DFT results

Crystal, Symmetry, System, Theory, Remark, Result
InGaAlP3, P63mc, -, PET-OMat-S (machine-learned potential), without LO-TO splitting, ω_max(Γ) 436 cm-1
LaYGa2O6, I-42m, -, HSE06, -, calculated E_gap 5.13 eV
Sn4S5Se3, P3m1, -, LDA, -, C33 34.52 GPa; C44 12.09 GPa; polycrystalline Poisson's ratio ν (Hill average) 0.247
WMoN2, Cc, -, MACE-MPA-0 (machine-learned potential), doubtful; without LO-TO splitting, ω_max(Γ) 660 cm-1
CoNiCu, Imm2, "+3.6% shear, axes [010] and [100]", PBEsol, -, mean nearest-neighbour (NN) spacing 2.433 Å; shortest Cu–neighbor distance in the first coordination shell 2.449 Å; distance from Cu to its farthest first-shell neighbor 2.519 Å
CoPdZn3, P4/mmm, -, PBE, -, enthalpy of formation -0.21 eV per atom
β-Sn3N4, P63/m, -, PET-OMat-S (machine-learned potential), -, volume per atom 17.1 Å^3/atom
SiGa, I-4m2, -, r2SCAN, -, enthalpy of formation 0.37 eV per atom